Computed values

(21-31) twin in hcp Ru doped with Cr at the boundary (most stable site, one solute atom per 0.93 nm²) was studied in r2SCAN meta-GGA, where its nearest Ru neighbor distance of the Cr solute equals 2.26 Å, its Bader charge of the chromium solute equals 0.80 e, its Hirshfeld spin moment of the Cr solute equals 1.35 Bohr magnetons and its Cr solute Voronoi volume equals 13.2 Å³.